optB88-vdW//r2SCAN+rVV10 predicts that the reaction [C5H14NSi]* + MoO2Cl2 → Cl* + [C5H14NSi]MoO2Cl* at a full inhibitor layer of (dimethylamino)trimethylsilane (bound by SiMe3(NMe2) → SiC5H14N* + ½ H2; 1.8 per nm²) on clean (111) facet of Pt (in-plane cell area 1.67 nm²) (remark: not checked against measurements) has a reaction energy from the separated reactants to the adsorbed products of -0.60 eV.
scalar-relativistic r2SCAN gives the isolated neutral Ga–Sb diatomic system (lowest state found, V(r)/(Z_1Z_2e²/4πε_0r)) (remark: not checked against measurements) a screening function φ(0.3 Å) of 0.127, a screening function φ(0.35 Å) of 0.0993, a screening function φ(0.4 Å) of 0.0800, a screening function φ(0.45 Å) of 0.0639, a screening function φ(0.5 Å) of 0.0506 and a screening function φ(0.6 Å) of 0.0333.
r2SCAN+rVV10 predicts that the etch step *ZnCl + HCl(g) → *ZnCl-Cl + H (on 1 O) (HCl splitting its H-Cl bond; once the site has reacted with 1 HCl) on pristine amorphous InGaZnO4 (at a site with one Zn that starts bonded to O at 1.96, O at 1.97, O at 2.05 and Cl at 2.30 Å, 1.16 nm² cell) (remark: not checked against measurements; one patch of a glass that a learned potential made; the reference surface relaxed to a lower form) has a binding energy of the reactant to the surface (negative if bound) of -0.49 eV and an energy of reaction (infinitely separated reactants to product) of -0.95 eV.
r2SCAN-D4//ωB97X-D3(BJ) predicts that the gas-phase dissociative ionization e⁻ + Se(SiMe3)Cl → SeCl + SiMe3⁺ + 2 e⁻ (remark: not checked against measurements) has a thermochemical onset at 0 K of 9.51 eV.
r2SCAN+rVV10 gives antipolar orthorhombic (Pbca) HfO2 with Ge on 18.8% of the cation sites (stress-free, one quasi-random Hf26Ge6O64 cell) (remark: not checked against measurements; the monoclinic phase is strongly distorted) a relative energy with respect to the monoclinic phase of 106.9 meV per formula unit.
optB88-vdW//rev-vdW-DF2 predicts that the reaction Ir(acac)2* → Ir(acac)* + acac* on Ir(111) (acac: acetylacetonate) (remark: this method puts whole depositions too far uphill) has a Δ_rE for separately adsorbed species of 0.03 eV.
optB88-vdW//rev-vdW-DF2 gives NbI5 [P-1] (remark: not checked against measurements; has imaginary modes) a heat of formation at 298 K from solid niobium and I2 gas at 1 bar, with harmonic phonons of -0.832 eV atom⁻¹.
r2SCAN+rVV10 predicts that Al-doped wurtzite Ga0.75Sc0.25N with Al on 8.33% of cation sites (zero external stress, single Ga32Sc12Al4N48 SQS cell, lowest-lying free (unconstrained) switching path found, 48-f.u. cell) has a transition-state cell volume normalised by the number of cation sites of 24.27 Å3, a c/a ratio at the saddle point of 1.592 and a calculated VBM–CBM gap (at the transition state) of 2.60 eV.
PBEsol on HSE06 geometries predicts that Mg on Ga's site in beta-Ga2O3 [C2/m] (charge +1, spin 1, on the Ga site with 6 O at a mean 2.00 Å, about C1 symmetry, nucleus: O with 2 Ga at 1.92 to 2.09 Å and 1 Mg at 2.15 Å, with the most spin) has a ¹⁷O hyperfine coupling (A_xx + A_yy + A_zz)/3 of -10.5 MHz, an axial component of the ¹⁷O hyperfine tensor, (A∥ − A_iso)/2 of -38.4 MHz, a nuclear quadrupole coupling constant of ¹⁷O of -6.37 MHz and a N↑ − N↓ in the atom's Voronoi cell of 0.539 electrons.
transition-state theory on ωB97M-V//r2SCAN+rVV10 predicts that the reaction O-H* + SiH3(NSi2H6) → O-SiH3* + disilazane (first ligand exchange) on hydroxylated monoclinic HfO2(-111) with 2.3 terminal and 2.3 bridging OH/nm² (in-plane supercell area 1.31 nm²) (remark: r2SCAN+rVV10 missed its lab check on barriers; other bonds change too; the products lie above the transition state) has a log10 r (r in s⁻¹ per free site), from the gas phase at 1 Torr and 300 °C of 3.8 and a log10 r (r in s⁻¹ per free site), from the gas phase at 1 Torr and 400 °C of 3.1.
ωB97M-V with measured sublimation enthalpies gives the reaction Ru(C6H6)(chd)(g) + 6 N2H4(g) → Ru(s) + 12 HCN(g) + 13 H2(g) (chd: 1,3-cyclohexadiene) (remark: this method missed its lab check) a reaction enthalpy at 298 K of 8.99 eV.
r2SCAN+rVV10 predicts that polar orthorhombic (Pca21) Hf0.5Zr0.5O2 with Ce on 6.25% of the cation sites ((111) film at -1% biaxial strain, one quasi-random Hf15Zr15Ce2O64 cell) has a mean Born charge of cerium of 5.52 e, a mean Born charge of hafnium of 5.28 e, a mean Born charge of zirconium of 5.37 e and a mean Born charge of oxygen of -2.67 e.